rhombohedral Br1 La4 P3 [R-3m] by DFT (r2SCAN) -> r2SCAN logarithmically averaged phonon energy ħω_log 12.3 meV, London magnetic penetration depth of the defect-free crystal from r2SCAN 69 nm, intrinsic coherence length ξ0 from r²SCAN 789 nm, electron–phonon coupling constant times mean square phonon energy in r2SCAN 123 meV²
rhombohedral Ca1 N4 Ti3 [R-3m] by DFT (r2SCAN) -> r2SCAN logarithmically averaged phonon energy ħω_log 28.5 meV, London magnetic penetration depth of the defect-free crystal from r2SCAN 66 nm, intrinsic coherence length ξ0 from r²SCAN 102 nm, superconducting gap variation over the Fermi surface (r2SCAN) 71 %, electron–phonon coupling constant times mean square phonon energy in r2SCAN 856 meV²